First-principles data

Q: What does RPBE give for Ru solute atom at the [1-10]-axis Σ11 symmetric tilt CSL boundary on the (113) plane of fcc Ir (areal solute density 1/0.86 nm⁻²) (remark: the same calculation in r2SCAN missed its lab check)?
A: The E_seg,min (from a bulk Ir substitutional site, negative if bound) is -0.01 eV.

Q: What does PBEsol ΔSCF on r²SCAN+rVV10 geometries give for a C atom (in CH3Zn; bonded to 3 H and Zn, and to Ni of the surface) of reacted ZnMe2 (split into CH3Zn (on Ni and Si) and CH3 (on Si)) on clean (010)-oriented NiSi surface (Pnma convention, b shorter than a and c) (areal coverage of 0.89 per square nanometer) (remark: its lab check passed, but had no case like this; the thin slab distorts; the surface is metastable, as it has a lower form; other products may be lower)?
A: The binding energy E_b of the carbon 1s level with respect to the Fermi energy after calibration to one experimental line is 283.42 eV.